| crystal | space group | method | remark | structural energy difference relative to the F4̄3m form [meV/atom] |
|---|---|---|---|---|
| HfPtGe | P6̄2m | LDA | doubtful: it includes the strain energy of another functional's geometry | 84.32 |